Formula; Space group; Functional; Result
HfZrSnS6; P3m1; PBEsol; D(E) averaged from about 0.2 eV below to about 0.2 eV above E_F 0.396 states/eV per atom
YCrNi6; P4/mmm; PBEsol; "D(E) averaged from about 0.2 eV below to about 0.2 eV above E_F 0.769 states/eV per atom; spin polarization near E_F 78.81 %; largest atomic spin magnetic moment 1.557 μ_B; atomic orbital magnetic moment (most magnetic element) 0.002 μ_B; G_VRH 77.99 GPa; E_VRH 203.3 GPa"